1. amorphous Al₂O₃ film on amorphous InGaZnO₄, O vacancy (charge +2; 3.9 Å into the amorphous InGaZnO4 from the interface; nearest its centre are O at 1.7 Å, Ga at 1.8 Å and O at 1.8 Å) in a stack: PBEsol on HSE06 geometries (remark: atoms' shifts narrowly missed their lab check; one small model of the interface; includes a wider rearrangement of the stack; an unsure alignment) initial-state O 1s BE with the defect minus that without it, for one atom 1.7 Å from the defect center -0.32 eV, initial-state Ga 2p BE with the defect minus that without it, for one atom 1.8 Å from the defect center 0.02 eV, initial-state O 1s BE with the defect minus that without it, for one atom 1.8 Å from the defect center 0.37 eV, initial-state Zn 2p BE with the defect minus that without it, for one atom 1.9 Å from the defect center 0.14 eV, initial-state O 1s BE with the defect minus that without it, for one atom 2.1 Å from the defect center 0.80 eV, initial-state Ga 2p BE with the defect minus that without it, for one atom 2.4 Å from the defect center -0.06 eV
2. amorphous mixed oxide of indium, gallium and zinc in the atomic proportions 1:3:6, Ga atom (bonded to 5 O; to 4 O without the defect; 3.28 Å from the defect) at an O vacancy (charge 0; the missing O was bonded to 1 Ga and 3 Zn; nearest metals Zn at 1.7 Å, Zn at 1.7 Å, Zn at 1.9 Å, Ga at 2.1 Å and Ga at 3.3 Å): DFT-r2SCAN (remark: such values missed their lab check; a learned potential made the glass) ⁷¹Ga quadrupolar coupling constant C_Q -27.0 MHz, electric field gradient asymmetry parameter 0.56
3. Si vacancy near the Al₂O₃/4H-SiC(0001) interface, 4H-SiC(000-1)/Al₂O₃, C face, interface 2, 1.4 Å inside the SiC, site coordination 4 C: DFT-HSE06 (remark: one site in one model; the defect moves or rebonds away from this site) net spin moment of the cell at charge +1 1 μB, minimum C–C distance across the vacancy (q = +1) 1.55 Å, largest atomic Hirshfeld spin population, on C, charge state +1 0.46 μB
4. amorphous In-Zn-O with In:Zn = 1:1, Zn atom (bonded to 4 O; 3.53 Å from the defect) at an O vacancy holding one H (charge +1; as H on metal; the missing O was bonded to 1 In and 2 Zn; nearest metals Zn at 1.8 Å, Zn at 1.9 Å, In at 2.4 Å, In at 3.4 Å and Zn at 3.5 Å): LAK on r2SCAN geometries (remark: such values missed their lab check; a learned potential made the glass) ⁶⁷Zn quadrupole coupling constant (C_Q) 11.8 MHz
5. single Rh dopant replacing a host atom 2.3 Å under the Ru(10-11) surface: RPBE on rescaled rev-vdW-DF2 geometries (remark: the same calculation in rev-vdW-DF2 missed its lab check on pure metals) E_sub (Rh replacing Ru, solid Rh and Ru as references) 0.15 eV, energy of segregation from the corresponding site 4.4 Å deep to this site (negative if favorable) 0.17 eV
6. Ru(CH₃CH(CH₂)CH₃)Cl₃ adsorbed on the Al/Ru-terminated RuAl(110) surface: rev-vdW-DF2 shortest Ru–Al bond length between adsorbate and surface 2.32 Å, shortest adsorbate-surface Ru-Ru bond length 2.84 Å, shortest C–Ru bond length between adsorbate and surface 2.34 Å, shortest H–Ru bond length between adsorbate and surface 1.76 Å, shortest Cl–Ru bond length between adsorbate and surface 2.37 Å, intra-adsorbate Ru–C bond length 2.10 Å
7. zinc-blende ZnTe, vacancy–H defect pair (Vac_Zn–Hᵢ), ground-state structure at each charge state q: DFT-HSE06 (remark: not checked against measurements) (0/-1) charge transition level above the VBM at -1.5% hydrostatic volume change 0.144 eV, (0/-1) charge transition level above the VBM at +1.5% hydrostatic volume change 0.170 eV, defect level (0/-1) above Ev with -2% biaxial strain in the (001) plane, in the energetically preferred orientation 0.157 eV, defect level (0/-1) above Ev with +2% biaxial strain in the (001) plane, in the energetically preferred orientation 0.119 eV, defect level E(0/-1) − Ev in the most stable orientation, uniaxially stressed along [110] to -1% strain 0.134 eV, defect level E(0/-1) − Ev in the most stable orientation, uniaxially stressed along [110] to +1% strain 0.150 eV
8. MoSi₂ (moly disilicide) in I4/mmm, Bi diffusion via vacancies, replacing silicon, with a silicon-site vacancy as its partner: DFT-r2SCAN QTAIM (Bader) net atomic charge of Bi at the saddle point 0.01 e, m_Bi at the TS 0 μB, relaxation volume at the saddle point 12.5 Å^3, minimum Bi-Mo distance at the transition state 2.67 Å, minimum Bi-Si distance at the transition state 2.71 Å
9. alpha-aluminum(III) oxide in R-3c, Ca–Cl defect pair (Ca_Al–Cl_O), charge +2, spin 1, about C1 symmetry, nucleus: Al with 6 O at 1.78 to 2.24 Å, 2.24 Å from the atom with the most spin: DD-PBE0 on HSE06 geometries (remark: the isotropic part lacks core polarization) isotropic component of the aluminum-27 hyperfine interaction -11.8 MHz, b(²⁷Al) = (A∥ − A_iso)/2 0.25 MHz
10. hydroxylated (010) face of beta-Ga₂O₃ bearing 5.8 terminal and 5.8 bridging OH groups per square nanometer, O atom (in C4H10GaO3; bonded to H and O; donating an H bond to O) of the adsorbed product of the step O-GaEt2* + O3 → O-GaEt(CH2CH2-OOOH)* (earlier: GaEt3 binds at O-H and loses Et as C2H6), adsorbed at a surface density of 0.73 × 10¹⁴ per cm²: r2SCAN ΔSCF on r2SCAN+rVV10 geometries (remark: not checked against measurements; the product may have lower forms) O 1s BE shift due to initial-state effects (reference: O attached to one O in an isolated O₃ molecule) -1.59 eV
11. Al(N(CH3)2)2I adsorbed on Al/Cu-terminated η2-CuAl(001) (axes b < c < a): RPBE//rev-vdW-DF2 (remark: the same calculation in rev-vdW-DF2 missed its lab check) adsorption energy E_ads (negative = bound) -1.61 eV, E_form (ref. Al(s), CH₄(g), NH₃(g), HI(g), H₂(g)) 1.69 eV
12. bare TiN(100) surface, N atom (in C4H12NSi; bonded to 2 C and Si, and to Ti of the surface) of the adsorbed product of the step SiH2(NEt2)2 → SiH2(NEt2)* + NEt2*, adsorbed at a surface density of 0.86 × 10¹⁴ per cm²: r2SCAN ΔSCF on r2SCAN+rVV10 geometries (remark: not checked against measurements; the program warned about the relaxation's electronic state; the product may have lower forms) initial-state part of the N 1s shift (relative to N bonded to 2 C and Si in gaseous SiH2(NEt2)2, after adding the adsorbate-free surface's work function) 1.16 eV